Simulation summary

## a Ge vacancy near the interface of SiO2 on Si0.5Ge0.5(001) strained to Si, 2.0 Å into the Si0.5Ge0.5 from interface 2, at a site bonded to 1 Ge + 3 Si
TASK results
remark: one site in one model; shallow levels aren't counted; the defect moves or rebonds away from this site; includes a wider rearrangement of the stack
stable charge with the Fermi level at the VBM of Si0.5Ge0.5: 0.00 e
stable charge with the Fermi level at the CBM of Si0.5Ge0.5: -1 e

## Si vacancy near the interface of a HfO2/SiO2 bilayer on Si0.5Ge0.5(001) strained to match Si, at 7.4 Å into Si0.5Ge0.5 off interface 1, the Si0.5Ge0.5 (001) upper face bordering SiO2, with bonds to 4 Si
HISS results
remark: one site in one model; shallow levels aren't counted; the defect moves or rebonds away from this site; its rebonding leaves an atom further out short of a bond
stable charge with the Fermi level at the VBM of Si0.5Ge0.5: 1 e
stable charge with the Fermi level at the CBM of Si0.5Ge0.5: -2 e